Simulation summary

Within r2SCAN meta-GGA, the B_Ga–Be_i center in wurtzite gallium(III) nitride (charge +2, Cs symmetry, local vibrational mode: the 7th highest of 13, mostly of atoms other than the defect's B and Be, in a phonon gap) (remark: its lab check passed, but had no case like this) is found to have an isotopic shift Δν in the harmonic approximation (¹⁰B relative to ¹¹B at the B atom of the defect) of 0.8 1/cm.